r²SCAN with HSE06 band edges predicts that a F(Se) center in Ag2Al2SeS3 (space group C2) (under the most favorable growth conditions for the defect) has a formation energy with Fermi level at valence band top (charge +1) of 0.17 eV, a formation energy with Fermi level at valence band top (charge 0) of 2.79 eV and a formation energy with Fermi level at valence band top (charge -1) of 4.50 eV.
Measurements on ZnSnP2 (chalcopyrite, I-42d) find an electron affinity of 4.25 eV. HSE06 gives the (110) face of chalcopyrite zinc tin diphosphide (space group I-42d) (P-terminated, with ZnSn beneath, from the bulk band edges) an electron affinity of 3.91 eV.